Simulation summary

formula & space group & system & functional & result \\
\hline
CaSn & Cmcm & on the lattice of BaSn & LDA & average DOS within approximately ±0.2 eV of the Fermi level 0.509 states/eV per atom; mean Fermi velocity ⟨v$_{F}$⟩ 4.111 10⁵ m/s \\
AlB2-type TiB2 & P6/mmm & - & BLYP & average DOS within approximately ±0.2 eV of the Fermi level 0.145 states/eV per atom \\
AgMgPdSn & F$\bar{4}$3m & on the lattice of LiMgPdSn & r2SCAN & average DOS within approximately ±0.2 eV of the Fermi level 0.228 states/eV per atom; mean Fermi velocity ⟨v$_{F}$⟩ 12.08 10⁵ m/s \\
Al$_{2}$Ti & Immm & - & r2SCAN & average DOS within approximately ±0.2 eV of the Fermi level 0.857 states/eV per atom; mean Fermi velocity ⟨v$_{F}$⟩ 3.498 10⁵ m/s \\
LaAl$_{2}$Sb$_{2}$ & P$\bar{3}$m1 & on the lattice of LaAl2Ge2 & PBEsol & average DOS within approximately ±0.2 eV of the Fermi level 0.580 states/eV per atom; polarization-averaged intraband plasma energy 5.135 eV; ω$_{p}$ (basal plane) 5.391 eV; c-axis Drude plasma frequency 4.582 eV; (ρλ)_avg over directions 12.69 10⁻¹⁶ Ω m²; in-plane ρλ product 11.51 10⁻¹⁶ Ω m² \\
TaRuGe & P4/nmm & - & r2SCAN & average DOS within approximately ±0.2 eV of the Fermi level 0.582 states/eV per atom; polycrystalline shear modulus in the Voigt-Reuss-Hill approximation 70.79 GPa; aggregate Young's modulus Y (VRH) 189.0 GPa; second-order elastic constant C$_{11}$ 237.9 GPa; second-order elastic constant C$_{12}$ 124.0 GPa; second-order elastic constant C$_{13}$ 170.8 GPa \\
SrSn$_{2}$Sb$_{2}$ & P$\bar{3}$m1 & - & PBEsol & average DOS within approximately ±0.2 eV of the Fermi level 0.557 states/eV per atom; second-order elastic constant C$_{11}$ 54.38 GPa; second-order elastic constant C$_{12}$ 58.25 GPa; second-order elastic constant C$_{13}$ 14.04 GPa; second-order elastic constant C$_{33}$ 61.05 GPa; second-order elastic constant C$_{44}$ 11.76 GPa \\
VNbC$_{2}$ & P$\bar{6}$m2 & - & AM05 & average DOS within approximately ±0.2 eV of the Fermi level 0.574 states/eV per atom; mean Fermi velocity ⟨v$_{F}$⟩ 4.497 10⁵ m/s \\